BeS$_{4}$Te$_{2}$Zn$_{5}$ (space group Cm, no. 8) / PET-MAD-S 1.6 (machine-learned potential) (remark: without LO-TO splitting) / ω$_{max}$(Γ) 496 cm⁻¹
C$_{3}$Si$_{2}$Ta (space group P3m1, no. 156), +1% uniaxial strain parallel to [0001] / HSEsol / near-Fermi-level density of states (DOS, window half-width ≈ 0.2 eV) 0.274 states/eV per atom / E$_{strain}$ 1.525 meV per atom / σ (uniaxial, tension positive) 4.202 GPa
BN (space group P$\bar{6}$m2, no. 187), -3% uniaxial strain parallel to [1$\bar{1}$00] / rev-vdW-DF2 / E$_{strain}$ 21.89 meV per atom / σ (uniaxial, tension positive) -26.47 GPa
SrAlSn (space group P-6m2) / LDA / near-Fermi-level density of states (DOS, window half-width ≈ 0.2 eV) 0.376 states/eV per atom / avg. Fermi velocity v$_{F}$ 6.498 10⁵ m/s
CoSn (space group P63/mmc) / GGA-PBEsol / volume per atom 16.4 Å^3/atom
InCu3O2 (space group R-3m) / MACE-MPA-0 (machine-learned potential) / lowest ω$_{opt}$(Γ) (< 0 if imaginary) 37.41 cm⁻¹
Al$_{3}$As$_{5}$B$_{2}$ (space group Imm2, no. 44), biaxial ε$_{∥}$ = +1.5%, (100) plane / PBE0 / calculated bandgap 1.96 eV
sodium zinc arsenate (space group I-4) / PBEsol+U / calculated bandgap 3.25 eV
CCdN$_{2}$ (space group R$\bar{3}$m, no. 166), biaxial ε$_{∥}$ = -0.5%, (0001) plane / r²SCAN / lowest ω$_{opt}$(Γ) (< 0 if imaginary) 196.9 cm⁻¹ / ε$_{∞}$ (isotropic average) 4.150 / direction-averaged n(0) 2.037 / birefringence (n$_{e}$ − n$_{o}$) 0.652
BiP$_{4}$Sb$_{3}$Te$_{4}$ (space group P1, no. 1) / TASK / reciprocal of the direction-averaged inverse hole effective mass 0.465 m₀
CuAl (space group Pm-3m), +2.4% biaxial strain in the (001) plane / HSE / lowest ω$_{opt}$(Γ) (< 0 if imaginary) 237.6 cm⁻¹
CsKPdICl3 (space group Pm) / r2SCAN+rVV10 (remark: doubtful: it includes the strain energy of another functional's geometry) / alloy formation enthalpy from the Pmmm parent compounds CsKPdCl$_{4}$ and CsKPdI$_{4}$ -0.144 meV per atom
Se$_{6}$SnTiZr (space group P3m1, no. 156) / HSE06+D3 / calculated direct gap E$_{g}$,dir 0.930 eV
AsMgRu (space group P$\bar{6}$2m, no. 189) / r²SCAN / volume per atom 15.6 Å^3/atom
Ba2Fe2Rh2As3P (space group C2) / MACE-MPA-0 (machine-learned potential) / Voigt–Reuss–Hill shear modulus 30.32 GPa / Hill-averaged Young's modulus 79.18 GPa / Poisson's ratio (Voigt–Reuss–Hill average) 0.306 / speed of sound (longitudinal, polycrystalline) 3.991 km/s / polycrystalline shear wave velocity 2.111 km/s / elastic Debye temperature θ$_{D}$ 255.9 K
CdCsI$_{6}$Sc (space group P312, no. 149) / r²SCAN / lowest ω$_{opt}$(Γ) (< 0 if imaginary) 28.91 cm⁻¹ / ε$_{∞}$ (isotropic average) 3.546 / direction-averaged n(0) 1.883 / birefringence (n$_{e}$ − n$_{o}$) -0.245